Simulation summary

Calculations on gaseous GaCl2(OiPr) (name: dichloro(isopropoxo)gallium) with G0W0@ωB97X-D3(BJ)//ωB97X-D3(BJ) (remark: not checked against measurements) yield an ionization energy of occupied level 14, counted from the highest, degenerate levels grouped of 17.2 eV, an ionization energy of occupied level 15, counted from the highest, degenerate levels grouped of 19.6 eV, an ionization energy of occupied level 16, counted from the highest, degenerate levels grouped of 22.8 eV, an ionization energy of occupied level 17, counted from the highest, degenerate levels grouped of 24.7 eV, an ionization energy of occupied level 18, counted from the highest, degenerate levels grouped of 24.9 eV and an ionization energy of occupied level 19, counted from the highest, degenerate levels grouped of 25.4 eV. With G0W0@ωB97X-D3(BJ)//ωB97X-D3(BJ), we obtain for gaseous InH2(NEt2) (name: (diethylamido)dihydridoindium) (remark: not checked against measurements) an ionization energy of occupied level 14, counted from the highest, degenerate levels grouped of 22.6 eV, an ionization energy of occupied level 15, counted from the highest, degenerate levels grouped of 24.2 eV, an ionization energy of occupied level 16, counted from the highest, degenerate levels grouped of 24.3 eV and an ionization energy of occupied level 17, counted from the highest, degenerate levels grouped of 27.2 eV.